Computed values

With PBE0, we obtain for BaPb3Te4 in Cmmm, no. 65 a calculated smallest direct gap of 2.052 eV.
Calculations on L12 Cu3Ag with MS2 yield a formation energy of 0.08 eV per atom.
With DFT-HSE06, we obtain for Rb2YBiS4 in P2/m, no. 10 (pressure: 4 GPa) (remark: without LO-TO splitting) a highest zone-center phonon frequency of 285 cm⁻¹.
With HSE12+SOC, we obtain for Ga7P3AsSb3 in R3m (remark: doubtful: the gap is so narrow that the bands may be crossed or inverted) a calculated smallest direct gap of 0.118 eV.
With DFT-HSE06, we obtain for MoNiGa in I4mm, no. 107 (remark: without LO-TO splitting) a highest zone-center phonon frequency of 245 cm⁻¹.
Calculations on VGeP in I4mm with DFT (LDA) yield a volume of 12.9 Å³ per atom.
With DFT-r2SCAN, we obtain for La2Fe2Al2C in C2/m a volume of 19.1 Å³ per atom.
With GW (G0W0 from HSE06), we obtain for Mg2ZnS3 in P-3m1, no. 164 a calculated smallest direct gap of 3.882 eV.
Calculations on sodium hydrogen sulfide in P21/m, no. 11 with DFT-PBEsol yield a static dielectric constant of 8.1.
Calculations on MnCu8 in I4/mmm with DFT-HSE06 (remark: not the ground state) yield a volume of 12.5 Å³ per atom.
Calculations on ZrAgCd2 in P4/mmm, no. 123 with DFT-PBEsol (remark: without LO-TO splitting) yield a highest zone-center phonon frequency of 182 cm⁻¹.
With AM05, we obtain for CaSiAs2 in I-42d, no. 122 a hole mass (harmonic mean over directions) of 0.285 m_e.
Calculations on strontium disilicide in Pnma, no. 62 with DFT-PBEsol (remark: doubtful) yield a static dielectric constant of 22.5.
With TM, we obtain for Cu2MgSiO4 in C2/m, no. 12 a formation energy of -1.88 eV per atom.
Calculations on CsYS2 in R-3m, no. 166 with DFT-PBEsol yield a density of 4.247 g/cm³, a mean distance to the nearest neighbour of 2.917 Å, a lattice constant a of 4.036 Å, a lattice constant c of 23.78 Å and a mean distance from the Y site to its 6 nearest neighbours of 2.748 Å.
Calculations on Mg2In2O5 in R3m with MACE-MPA-0 (machine-learned potential) yield a bulk modulus of 122 GPa.
With SG4, we obtain for BaSrAg4 in Immm, no. 71 (fixed BaSrCu4 cell) a calculated band gap of 0.00 eV.
With SG4, we obtain for Ba2Ca4Sr3Mg3 in C2/m, no. 12 a volume of 41.7 Å³ per atom.
Calculations on CdMgZnSSe2 in Cc, no. 9 (ε_[010] = +0.75%, uniaxial) with DFT-r2SCAN yield a volume of 24.7 Å³ per atom.
With DFT-r2SCAN, we obtain for YZnPtGe2 in F222, no. 22 a density of states within about 0.4 eV of the Fermi level of 0.197 states/eV per atom and a highest zone-centre vibration of the computed cell of 281.6 cm⁻¹.
Calculations on In2Al3Sb5 in Imm2 with DFT-PBEsol yield a longitudinal speed of sound in a polycrystal of 4.120 km/s, a transverse speed of sound in a polycrystal of 2.282 km/s and an elastic Debye temperature of 240.5 K.
Calculations on beta-cristobalite SiO2 in I-42d with DD-r2SCANH yield a calculated band gap of 10.58 eV. As measured, SiO2 (phase not stated) has a band gap of 9.0 eV (300 K).
Calculations on AlCu in P6/mmm, no. 191 with DFT-r2SCAN yield a density of states within about 0.2 eV of the Fermi level of 0.287 states/eV per atom.
Calculations on Sr2PbO4-type cadmium orthostannate (+1.2% shear, axes [001] and [010]) with DFT-HSE06 yield a mean distance to the nearest neighbour of 2.122 Å, a shortest distance from Sn to its first shell of neighbours of 2.047 Å and a longest distance from Sn to its first shell of neighbours of 2.101 Å.